Calculated properties

- TiSi₂(001) (C54, bare) vs. SiO₂ (amorphous, 4.1 OH/nm²), initial uptake of tricarbonyl(trimethylenemethane)ruthenium after the inhibitor butylphosphonic acid (100 Pa; a layer with a one-molecule gap in each cell wherever it stays), precursor gas at 10 Pa: transition-state theory on rev-vdW-DF2//r²SCAN+rVV10 (no better than guessing on published processes) (remark: this method missed its lab check on sticking probabilities; first steps on ideal surfaces, not a film's selectivity; one patch of a glass that a learned potential made; the reference surface relaxed to a lower form; the slab has a lower form; this approach missed its lab check on selectivity; uptake on SiO2 may be too high; uptake on TiSi2(001) is rough) log₁₀ of the uptake-rate ratio of TiSi₂(001) to SiO₂ at 150 °C -2.7, log₁₀ of the uptake-rate ratio of TiSi₂(001) to SiO₂ at 250 °C -2.3